Simulation summary

Q: What does HSE06 give for a substitutional Sb dopant paired with the C interstitial in Si (ground-state configuration in each charge state)?
A: The ε(0/-1) − E_VBM at ΔV/V = -1.5% (hydrostatic) is 1.017 eV, the ε(0/-1) − E_VBM at ΔV/V = +1.5% (hydrostatic) is 1.059 eV, the defect level (0/-1) above Ev with -2% biaxial strain in the (001) plane, in the energetically preferred orientation is 0.886 eV, the defect level E(0/-1) − Ev in the most stable orientation, uniaxially stressed along [110] to -1% strain is 0.957 eV and the defect level E(0/-1) − Ev in the most stable orientation, uniaxially stressed along [110] to +1% strain is 1.007 eV.

Q: What does DD-PBE0 give for oxygen vacancy in amorphous InGaZnO₄ (cooling rate 270 K/ps) (structure 8, 168 atoms per cell) (remark: a learned potential made the glass; not checked against measurements)?
A: The (+2/0) charge transition level below the conduction band minimum, between the most stable site of each charge state is 0.40 eV.

Task: estimate the r2SCAN+rVV10 result for a gain peak (mostly the antisymmetric C-H stretch of CH3 bonded to N; the higher in wavenumber of 2 such) in the infrared difference spectrum (after less before, reacting groups only, field normal to the surface, 20 cm-1 line width) of the step B-O-H* + Hf(NMe2)4 → B-O-Hf(NMe2)3* + HNMe2 (earlier: BCl3 binds at O-H and loses Cl as HCl, then H2O replaces the grafted group's Cl with OH, releasing HCl (twice)) on (101) surface of α-cristobalite SiO₂ with 4.9 Q³ silanols/nm² (cell area 1.6 nm²) (remark: not checked against measurements; the product may have lower forms).
Answer: IR intensity increase ΔI per cell, as one line of the same peak height 30 km/mol

Q: What does HSE06 give for O-site Cl paired with Zr-site Ga in monoclinic ZrO₂ (ground-state configuration in each charge state) (remark: not checked against measurements)?
A: The ε(0/-2) − E_VBM at ΔV/V = -1.5% (hydrostatic) is 5.061 eV, the ε(0/-2) − E_VBM at ΔV/V = +1.5% (hydrostatic) is 5.046 eV, the defect level E(0/-2) − Ev, (001) biaxial strain of +2% is 4.890 eV, the thermodynamic transition level ε(0/-2) relative to the valence band maximum, uniaxial stress along [100] giving -1% strain is 5.051 eV and the thermodynamic transition level ε(0/-2) relative to the valence band maximum, uniaxial stress along [100] giving +1% strain is 5.029 eV.

Task: estimate the r2SCAN on HSE06 geometries result for Al-site Os in corundum (Al₂O₃) (charge state +2, total spin 3/2, approximate point group C3).
Answer: total aluminum spin population 0.06 electrons, total oxygen spin population 0.96 electrons and total osmium spin population 1.98 electrons

Q: What does BEEF-vdW on rev-vdW-DF2 geometries give for an ordered monolayer of the phosphonic acid C11H25O4P (R-PO(OH)2 → RPO3H* + H*, R = 11-hydroxyundecyl, H* on a surface anion) on bare GaN(10-10) (2.43 molecules per nm², 2 per cell) (remark: not checked against measurements; protons moved, so the layer isn't quite the equation's product)?
A: The energy change per molecule on reaction of the gas with the uncoated surface (negative if energy is released) is -5.28 eV.

Q: What does r2SCAN on HSE06 geometries give for Hf-site Al paired with Hf-site Sn in monoclinic HfO₂ (charge 0, spin 1/2, about C1 symmetry, nucleus: Sn with 7 O at 2.03 to 2.37 Å, part of the defect, 2.28 Å from the atom with the most spin) (remark: a lower, rearranged state exists; the isotropic part lacks core polarization)?
A: The isotropic ¹¹⁹Sn hyperfine coupling constant A_iso is 85.6 MHz and the ¹¹⁹Sn dipolar hyperfine coupling T (A∥ = a_iso + 2T) is 4.14 MHz.

Task: estimate the r2SCAN result for migration of the F interstitial in hexagonal ZrB₂ [P6/mmm] (rate-limiting transition state for 3D diffusion, F adjacent to 2 B).
Answer: nearest F–B separation 1.49 angstrom, distance between the F atom and the closest B site of the perfect lattice 0.99 angstrom and F jump distance 1.34 angstrom

Q: What does r2SCAN on HSE06 geometries give for O-site Cl in cubic Y₂O₃ (charge -1, spin 1, about C1 symmetry, nucleus: Y with 5 O at 2.18 to 2.45 Å and 1 Cl at 2.66 Å, with the most spin) (remark: hardly checked against measurements for such a metal; the orbital term is left out, and may be large; the isotropic part lacks core polarization)?
A: The isotropic part of the ⁸⁹Y hyperfine tensor is -41.9 MHz and the A_dip(⁸⁹Y) (A∥ = A_iso + 2A_dip) is -2.46 MHz.

Q: What does PBEsol give for Al4 cluster adsorbed on clean RuO₂(110) (remark: the slab's magnetism may be an artefact; the same calculation in r2SCAN+rVV10 missed its lab check; reactions weren't searched for, so a lower one may exist)?
A: The energy of the surface-bond-breaking configuration relative to the lowest-energy intact configuration is -2.96 eV.

Task: estimate the HSE06 result for the Pd interstitial in bixbyite Dy₂O₃ (remark: a further charge may be stable; a lower state may be missing; this method missed its lab check).
Answer: most positive stable charge state 4 e and lowest charge state that is stable -2 e

Q: What does RPBE//rev-vdW-DF2 give for the reaction HCOOH* → COOH* + H* on Ir(111) precovered with 1.9 acac per nm² (1.61 nm² cell, acac: acetylacetonate) (remark: not checked against measurements)?
A: The surface reaction energy ΔE, each adsorbate in its own cell is -0.77 eV.

Q: What does r2SCAN+rVV10 give for the reaction Ga-O + HCl → Ga-Cl + H-O of one molecule with one Ga-O bond in Ga₂O₃ glass (at one 1.79 Å bond picked for a low transition state and for a low product, with the attacked Ga bonded to 4 O, and the leaving O to 2 Ga at an angle of 103° to the bond, before the molecule comes) (remark: a learned potential made the glass)?
A: The Bader effective charge of the Ga being attacked is 1.90 e and the Bader effective charge of the departing O atom is -1.23 e.

Task: estimate the rev-vdW-DF2 result for H interstitial impurity inside a free-standing octahedral (1T) HfSe₂ monolayer (remark: a shallow level, mostly set by the cell's size; depends on the cell's size; the same atoms are lower as another defect; such values missed their lab check).
Answer: acceptor level (−/0) above Ev 0.17 eV, acceptor level (−/0) below Ec 0.40 eV and vacuum-aligned ε(0/-1) -5.52 eV

Task: estimate the transition-state theory on r2SCAN+rVV10 result for the etch step (*Ge)2GeF2 + HCl(g) → (*Ge)GeClF2 + *GeH (HCl breaking the Ge-Ge back bond; once the site has reacted with 1 HF) on H-terminated Ge(111) (one H per surface Ge atom) (1.25 nm² surface cell) (remark: this method missed its lab check on barriers).
Answer: base-10 logarithm of the reaction rate in s⁻¹ per unoccupied site, starting from the gaseous reactant at 1 Torr and 25 °C -18.1, base-10 logarithm of the reaction rate in s⁻¹ per unoccupied site, starting from the gaseous reactant at 1 Torr and 250 °C -9.1, base-10 logarithm of the reaction rate in s⁻¹ per unoccupied site, starting from the gaseous reactant at 1 Torr and 600 °C -4.2, log10 of the forward rate constant (s⁻¹) at 25 °C, starting from the adsorbed reactant -13.3, log10 of the forward rate constant (s⁻¹) at 250 °C, starting from the adsorbed reactant -2.4 and log10 of the forward rate constant (s⁻¹) at 600 °C, starting from the adsorbed reactant 3.4

Q: What does r2SCAN give for an O atom (bonded to 3 In and 1 Ga; 3.32 Å from the defect) at an O vacancy holding one H (charge -1; as H on metal; the missing O was bonded to 4 In; nearest metals In at 1.7 Å, In at 1.9 Å, In at 2.6 Å, In at 2.6 Å and In at 4.0 Å) in amorphous In-Ga-Zn oxide (In:Ga:Zn = 10:1:1) (remark: not checked against measurements; a learned potential made the glass; it may ionize in a larger cell; metals trap two of the electrons, and in HSE06 such forms are almost never as stable as charge +1; without the cell's charged background, about 0.2 eV higher per unit of positive charge; with the core hole its sign may differ)?
A: The O 1s XPS binding energy shift (initial-state approximation) referenced to the mean of all O sites in the defect-free film is -0.04 eV and the initial-state O 1s core-level shift (CLS) from the same atom's binding energy in the pristine structure is 0.01 eV.

Q: What does rev-vdW-DF2 give for an ordered monolayer of the carboxylic acid C19H38O2 (R-COOH → RCOO* + H*, R = octadecyl, H* on a surface anion) on bare TiO₂(110) in the rutile structure (5.23 molecules per square nanometre, with 2 in the computational cell) (remark: this kind of calculation missed its lab check; sensitive to the slab's thickness; not every molecule is bonded to the surface; protons moved, so the layer isn't quite the equation's product)?
A: The monolayer thickness (top atom of the uncoated surface to top atom of the molecules, excluding H) is 22.9 angstrom.

Task: estimate the PBEsol on HSE06 geometries result for Si-site Mg paired with C-site O in 4H-SiC [P6₃mc] (4H polytype, charge +1, spin 1/2, on the hexagonal site of C and the quasi-cubic site of Si, about C1 symmetry, nucleus: Mg with 3 C at 2.05 to 2.16 Å and 1 O at 2.09 Å, part of the defect, 2.16 Å from the atom with the most spin) (remark: the isotropic part lacks core polarization).
Answer: isotropic part of the ²⁵Mg hyperfine tensor 3.18 MHz and anisotropic ²⁵Mg hyperfine coupling constant b (A∥ = a + 2b) -2.65 MHz

Task: estimate the HSE06 result for the Zn interstitial in cubic ordered In₀.₂₅Al₀.₇₅P [P4̄3m] (chemically ordered alloy) (remark: a lower state may be missing; a less sure level; may be too deep; a charge may not be stable; the host's gap may be too narrow; this method missed its lab check).
Answer: double donor level (+/2+) above Ev 1.73 eV, double donor level (+/2+) below Ec 0.67 eV, donor level (0/+) above Ev 1.90 eV and donor level (0/+) below Ec 0.51 eV

Task: estimate the r2SCAN result for Zn-site Ag paired with a S vacancy in zinc-blende ZnS [F4̄3m] (charge -1, atom: Ag with 3 Zn at 2.66 Å and 3 S at 2.75 Å, part of the defect).
Answer: ground-state Bader charge of Ag 0.04 e

Task: estimate the r2SCAN+rVV10 result for the reaction N(surface) + O2(g) → 2 O(surface) + 1/2 N2(g) on initially bare ZrN(100) with 4.8 N per nm² removed and 2 O put in place of each (0.84 nm² surface cell) (remark: not checked against measurements; a rebuilt layer, which a real surface needn't reach).
Answer: average reaction energy from zero to this coverage -6.48 eV

Q: What does ωB97X-D3(BJ) give for the reactant complex of the gas-phase ligand exchange AlF3 + SiH(CH3)3 → AlHF2 + SiF(CH3)3 (singlet)?
A: The distance between the Si and F atoms that become bonded in the reaction is 3.19 angstrom and the silicon-fluorine bond order from Mayer analysis for the bond that the reaction forms is 0.00.

Q: What does PBEsol on r2SCAN geometries give for Au in solid solution in hexagonal NbN [P6̄m2] (chemical potentials bounded by the elemental phases or spontaneous vacancy formation, competing compounds not considered) (remark: not checked against measurements)?
A: The activation energy for interstitial diffusion at equilibrium under Nb-rich conditions, referenced to the most stable site is 9.92 eV and the activation energy for interstitial diffusion at equilibrium under N-rich conditions, referenced to the most stable site is 12.58 eV.

Task: estimate the HSE06 on r2SCAN geometries result for an In atom (bonded to 6 O; 3.01 Å from the defect) at an O vacancy with one H 3.7 Å away (charge +1; as H on metal; the missing O was bonded to 3 In and 1 Zn; the metals nearest to the vacant site are Zn at 1.6 Å, In at 2.1 Å, In at 2.6 Å, Zn at 3.0 Å and In at 3.0 Å) in amorphous In-Ga-Zn oxide (In:Ga:Zn = 5:1:3) (remark: such values missed their lab check, which had only other elements; a learned potential made the glass).
Answer: ¹¹⁵In nuclear quadrupole coupling constant (C_Q) 199 MHz